DFT-LDA predicts that ZnBaGe in P6_3/mmc, No. 194 has a N(E) within ~0.2 eV of EF of 0.334 states/eV per atom. r2SCAN-L gives GaAl3N4 in P-43m (+1.5% biaxial strain in the (111) plane) an elastic strain energy of 6.796 meV per atom and a mean in-plane normal stress in the tension-positive convention of 7.050 GPa. rMS-RPBEl predicts that HfCu2BaTe4 in I222, No. 23 has a calculated band-gap energy of 1.34 eV. r2SCAN meta-GGA gives AlNbTa in I4mm, No. 107 a N(E) within ~0.2 eV of EF of 0.984 states/eV per atom, an average vF of 2.877 10⁵ m/s, a direction-averaged Drude plasma frequency of 3.840 eV, a Drude ħω_p (ab-plane component) of 3.929 eV, a Drude plasma energy ħω_p along the c axis of 3.657 eV and a mean ρ0 × λ over crystal directions of 11.03 10⁻¹⁶ Ω m². r2SCAN meta-GGA gives V3WSi2C2 in P3m1 (on the lattice of V3WAl2C2) (remark: doubtful) a phonon contribution to the c-axis resistivity at room temperature of 205.7 μΩ-cm. GAM predicts that PdTeBr2 in P2_1/m, No. 11 has a me* of 0.49 m_e. r2SCAN+SOC predicts that Al3In2Sb5 in R-3m, No. 166 has a N(E) within ~0.2 eV of EF of 0.546 states/eV per atom. PET-OMAD-S (machine-learned potential) predicts that AuAgBaTe2 in Cmme, No. 67 has an E_form of -0.64 eV/atom. r2SCAN+D3(BJ) gives Sn2TiSe6 in C2/m, No. 12 (same cell size and shape as HfSn2Se6) a mean nearest-neighbour distance of 2.649 angstrom and a mean distance d_avg of the 6 nearest atoms from the Ti site of 2.609 angstrom. SevenNet-0 (machine-learned potential) predicts that Fe3V in Pm-3m, No. 221 has an E_form of -0.13 eV/atom. HSE06 hybrid DFT gives RuNbV2 in P4/mmm, No. 123 a volume per atom of 14.1 Å³ per atom. HSE06+D3(BJ) gives Re4S5Se3 in P3m1 (remark: without LO-TO splitting) a maximum zone-center phonon frequency (no LO-TO splitting) of 389 cm⁻¹.